Computed values

CaMg₉Ag₂ (I4₁/amd, no. 141)
functional: r2SCAN
orbital-resolved DOS at EF for Ca 3d (eV⁻¹ per Ca atom): 0.95
orbital-resolved DOS at EF for Ag 4d (eV⁻¹ per Ag atom): 0.024